crystal  system  functional  remark  result
the reaction cyclo[C(CHCH2)CHCHCHCH]* → cyclo[C(CCH2)CHCHCHCH]* + H* on Ni-terminated δ-Ni2Si(100) (axes b < a < c) precovered with 15.3 Si per nm²  1.05 nm² cell  r2SCAN+rVV10//rev-vdW-DF2  the same calculation in rev-vdW-DF2 missed its lab check on clean surfaces' barriers; the surface itself rearranges; the barrier may be too high, as the path starts above the reactants' lowest state  reverse activation barrier from the separately adsorbed products 1.54 eV
elementary step HCOOH* → CHOH* + O* on CO-covered Ir(111) with 3.9 preadsorbed CO per nm²  cell cross-section 1.03 nm^2  RPBE//rev-vdW-DF2  -  reverse activation barrier from the separately adsorbed products 0.78 eV; energy of the transition state relative to the gas-phase reactant 1.49 eV; energy of the transition state less that on the clean surface, both relative to the gas 0.39 eV
elementary step Si₃H₈* → SiH₃SiHSiH₃* + H* on the Si-precovered (15.8 per nm²) Si-terminated PtSi(011) surface, axes b < a < c  cell cross-section 1.58 nm^2  rev-vdW-DF2  this method missed its lab check on clean surfaces' barriers; the surface itself rearranges; the layer rearranges into a lower form than its reference; an adsorbed state may be short-lived; the search may have missed a lower arrangement of the layer  reverse activation barrier from the separately adsorbed products 1.94 eV
SiHCl₃* → SiHCl₂* + Cl* step on CoSi₂(111) with Si termination and 3.4 EtCp per nm² preadsorbed  cell cross-section 1.49 nm^2  rev-vdW-DF2  this method missed its lab check on clean surfaces' barriers; the layer rearranges into a lower form than its reference; the layer has a lower arrangement that the search missed; the barrier may be too high, as the path starts above the reactants' lowest state; the barrier may be too low, as DFT didn't follow the whole path  reverse activation barrier from the separately adsorbed products 1.97 eV
the reaction HCOOH* → CHOH* + O* on Mo(321) precovered with 3.6 N(CH3)2 per nm²  1.11 nm² cell  rev-vdW-DF2  this method missed its lab check on clean surfaces' barriers; an adsorbed state may be short-lived  reverse activation barrier from the separately adsorbed products 1.43 eV
step HCOOH* → COOH* + H* on hfac-precovered Ru(0001) (1.3 hfac/nm²)  1.59 nm² cell, hfac: hexafluoroacetylacetonate  rev-vdW-DF2  this method missed its lab check on clean surfaces' barriers  reverse activation barrier from the separately adsorbed products 0.92 eV